First-principles data

N at an interstitial site (N_i) in B1 PbSe was studied in r²SCAN+rVV10, where its Q_Bader(N), q = -1 equals -1.25 e.
Within r²SCAN+rVV10, the reaction N (adatom) + As (top layer) → N (top layer) + As (adatom) (incorporation of an adatom) on adsorbate-free GaAs(110) (surface cell area 1.35 nm²) is found to have a Bader charge of N as an adatom of -1.15 e.
N on S's site in Zn4SeS3 [P-43m] (an ordered alloy) was studied in r2SCAN, where its Q_Bader(N), q = 0 equals -1.36 e and its Q_Bader(N), q = -1 equals -1.49 e.